Crystal  Symmetry  System  Theory  net spin magnetization summed over all F sites [electrons]  net spin magnetization summed over all O sites [electrons]  net spin magnetization summed over all Y sites [electrons]  net spin magnetization summed over all Zr sites [electrons]
monoclinic ZrO2  P21/c  F on O's site next to Y on Zr's site, charge -1, spin 1/2, on the O site with 3 Zr at a mean 2.09 Å, about C1 symmetry  DFT-HSE06  0.01  0.30  0.00  0.69